Bi₁₂Pt₄Ba in Im3̄; r2SCAN+rVV10; n(Ba 5p) per atom summed over filled states: 6.0; DOS-weighted average of E − E_F over occupied Ba 5p states: -14.52 eV; n(Pt 5d) per atom summed over filled states: 9.0; DOS-weighted average of E − E_F over occupied Pt 5d states: -3.66 eV; n(Bi 6s) per atom summed over filled states: 1.9; DOS-weighted average of E − E_F over occupied Bi 6s states: -11.14 eV
Au₃Y₂La in P4/mmm; r²SCAN; reflectivity (450 nm): 37 %; reflectivity (550 nm): 56 %; reflectivity (633 nm): 53 %; reflectivity (650 nm): 55 %
PaRbN₂ in R3̄m; r²SCAN; VB1–VB2 splitting: 0.10 eV
Ga₃Y₃Si in Imm2; r²SCAN; V/N: 22 Å^3/atom
KSbBr₂F₄ in P4₂/m; r²SCAN; electron DOS effective mass: 1.1 m0; effective conduction band density of states (300 K): 3.1e+19 cm⁻³; E_CB2 − E_CB1: 0.00 eV; effective mass of a hole (m*_h): 4.0 m0; hole density-of-states effective mass: 7.7 m0; effective density of states in the valence band at room temperature: 5.4e+20 cm⁻³
BeNpP in P6₃/mmc; r²SCAN; minimum beryllium–phosphorus bond distance d_min: 2.14 Å; minimum neptunium–beryllium bond distance d_min: 2.99 Å
Ca3Cu6Ga2 in Im-3m; r²SCAN; absorptive part of the interband relative permittivity at 3 eV: 8.8; absorptive part of the interband relative permittivity at 5 eV: 4.6
MgSO4·5H2O in P-1; r2SCAN+rVV10 shifted to the HSE06 gap; long-wavelength limit of the optical refractive index n_∞: 1.50; optical dielectric constant: 2.25; real part of the complex refractive index at 589 nm: 1.51; long-wavelength Δn: 0.018; birefringence at 589 nm: 0.018; reciprocal dispersive power: 91 [experimental value: refractive index = 1.493 (pentahydrite, at 589 nm, greatest principal value)]
SnHf₃B in Cmcm; r²SCAN; N(E_F): 0.45 per eV per atom
UH₁₂C₈O₆ in P1̄; r2SCAN+rVV10 shifted to the HSE06 gap; direct absorption onset at α = 1 μm⁻¹: 4.58 eV; calculated absorption onset relative to the band gap: 0.12 eV; direct absorption onset at α = 10 μm⁻¹: 4.89 eV; direct optical absorption coefficient α at λ = 589 nm: 0.00 per μm; ideal solar cell efficiency η (thickness L = 0.5 μm, direct absorption): 0.0 %
TaAmBa₂O₆ in R3̄; r²SCAN; effective density of states in the valence band at room temperature: 4.4e+20 cm⁻³; separation of the two highest valence bands in the VBM spin channel: 0.00 eV; depth of the opposite-spin valence-band top below the VBM: 2.47 eV
MnAg₂Cs₂Cl₆ in C2/m; r2SCAN+U+rVV10; V/N: 28 Å^3/atom
AgPdZrHf in P4mm; r²SCAN; real permittivity ε′ at 633 nm: -0.72; imaginary part of the dielectric constant at a wavelength of 633 nm: 17
GaPd₂Ba₂ in C2/c; r²SCAN; V/N: 27 Å^3/atom
Nb₂La₂O₅Se₂ in I4/mmm; HSE; maximum absolute local magnetic moment on Nb (atomic-sphere integration): 0.34 μ_B; maximum absolute local magnetic moment on O (atomic-sphere integration): 0.10 μ_B
Zn₂Ba₂GeSi in P4mm; r²SCAN; absorptive part of the interband relative permittivity at 0.5 eV: 14; absorptive part of the interband relative permittivity at 0.75 eV: 10; absorptive part of the interband relative permittivity at 1 eV: 7.9; absorptive part of the interband relative permittivity at 1.25 eV: 8.4; absorptive part of the interband relative permittivity at 1.5 eV: 11; absorptive part of the interband relative permittivity at 2 eV: 24
Co₂Ni₃Li₅O₁₀ in P1̄; r2SCAN+U; calculated band-gap energy: 0.6 eV
wurtzite GaSb; r2SCAN+rVV10 shifted to the HSE06 gap; calculated absorption onset relative to the band gap: 0.25 eV; direct absorption onset at α = 10 μm⁻¹: 2.12 eV; direct optical absorption coefficient α at λ = 589 nm: 8.7 per μm; ideal solar cell efficiency η (thickness L = 0.5 μm, direct absorption): 20.2 %
Sc2Ti4Zn3N3 in C2/c; r²SCAN; V/N: 14 Å^3/atom
V₉O₂₂ in P2₁; r2SCAN+U; n(V 3d) per atom summed over filled states: 2.9; centroid of the occupied V 3d PDOS (E_VBM = 0): -4.64 eV; n(O 2p) per atom summed over filled states: 4.7; centroid of the occupied O 2p PDOS (E_VBM = 0): -3.82 eV
In₂NbHf in P4/mmm; r²SCAN; C_abs/V of a small sphere in water (400–700 nm): 15 μm²/μm³; C_abs/V of a small sphere in water (700–1350 nm): 6.9 μm²/μm³
In₄PtEu in Cmcm; r²SCAN; size of the spin moment per europium atom with spin-orbit interaction included: 6.80 μ_B
MnTe in P2₁/m; r²SCAN; magnetic transition temperature from mean-field theory (MFT): 898 K; Curie–Weiss temperature: -1600 K; magnon bandwidth W: 104 meV [experimental value: MnTe (phase not stated): Curie-Weiss temperature = -690 K (hexagonal layered magnetic-ion lattice)]
SrPbTe2 in P4/mmm; r2SCAN+rVV10; hydrostatic pressure coefficient of the energy gap: -33.1 meV/GPa; calculated bandgap volume deformation potential α_V: 1.34 eV; calculated logarithmic volume derivative of the minimum direct bandgap: 1.34 eV; bulk modulus B: 40.5 GPa